PBE+D3(BJ) gives monoclinic ordered InSe₀.₆₂₅S₀.₃₇₅ (Pm) a CBM effective mass of 0.10 m₀. rigid-ion Morse (force field) predicts that monoclinic ordered Mg₀.₆Zn₀.₄O (C2/m) (+1.6% (001) biaxial strain, out-of-plane dimension fixed) has a strain energy per atom of 5.924 meV atom⁻¹ and a mean in-plane stress (negative in compression) of 6.073 GPa.